Calculated properties

CuSn2 in I4/mcm
functional: DFT (r2SCAN)
ε″ (interband, 3 eV): 11
ε″ (interband, 5 eV): 3.8

Cu2PdSiTe4 in I-42m
functional: r2SCAN+rVV10
ε″ (interband, 3 eV): 7.2
ε″ (interband, 5 eV): 8.0

La2Au2Zn in P4/mbm
functional: DFT (r2SCAN)
ε″ (interband, 0.5 eV): 90
ε″ (interband, 0.75 eV): 52
ε″ (interband, 1 eV): 40
ε″ (interband, 1.25 eV): 28
ε″ (interband, 1.5 eV): 16
ε″ (interband, 2 eV): 9.4

Cu3AuAl2 in C2/m
functional: DFT (r2SCAN)
ε″ (interband, 0.5 eV): 85
ε″ (interband, 0.75 eV): 67
ε″ (interband, 1 eV): 35
ε″ (interband, 1.25 eV): 23
ε″ (interband, 1.5 eV): 21
ε″ (interband, 2 eV): 18

LaSc2Cu4Al in R-3m
functional: DFT (r2SCAN)
ε″ (interband, 3 eV): 9.7
ε″ (interband, 5 eV): 7.3

La3Ir2Zn9 in Immm
functional: DFT (r2SCAN)
ε″ (interband, 0.5 eV): 90
ε″ (interband, 0.75 eV): 58
ε″ (interband, 1 eV): 44
ε″ (interband, 1.25 eV): 32
ε″ (interband, 1.5 eV): 24
ε″ (interband, 2 eV): 16

Ba2Pt6SnAs in C2/m
functional: DFT (r2SCAN)
ε″ (interband, 3 eV): 10
ε″ (interband, 5 eV): 5.5

BaZnGaGe2 in I-4m2
functional: DFT (r2SCAN)
ε″ (interband, 0.5 eV): 13
ε″ (interband, 0.75 eV): 29
ε″ (interband, 1 eV): 32
ε″ (interband, 1.25 eV): 28
ε″ (interband, 1.5 eV): 24
ε″ (interband, 2 eV): 30